Calculated properties

Si (Fd-3m) with Mg on 1.56% of the Si sites (7.7×10²⁰ cm⁻³), periodic array of neutral dopants, at the undoped r2SCAN lattice, no spin-orbit coupling / HSE06 on r2SCAN geometries (remark: not checked against measurements; its carriers are neither clearly free nor bound) / shift of the conduction band edge on doping (aligned at the host's cores): 0.063 eV / spectral weight kept by the conduction band edge: 96 % / share of the conduction band edge on Mg: 0.6 % / spin splitting of the conduction band edge (minority minus majority): 0.017 eV
substitutionally Mo-doped Zn₂SnO₄ (P₄₁₂₂) (12.5% of Zn sites, 3.1×10²¹ cm⁻³), neutral impurity under periodic boundary conditions, site surrounded by 6 O, cell held at the undoped r2SCAN lattice, without spin-orbit coupling / HSE06 on r2SCAN geometries (remark: not checked against measurements) / shift of the conduction band edge on doping (aligned at the host's cores): -0.290 eV / spectral weight kept by the conduction band edge: 97 % / share of the conduction band edge on Mo: 2.1 %
F-43m SiGe host with manganese incorporated at 3.12% of the germanium lattice positions (7.3×10²⁰ cm⁻³), chemically ordered alloy, periodic neutral impurities, r2SCAN lattice of the undoped host, spin-orbit coupling neglected / LAK on r2SCAN geometries (remark: not checked against measurements; its carriers are neither clearly free nor bound) / shift of the conduction band edge on doping (aligned at the host's cores): 0.020 eV / spectral weight kept by the conduction band edge: 82 % / share of the conduction band edge on Mn: 16 % / spin splitting of the conduction band edge (minority minus majority): -0.165 eV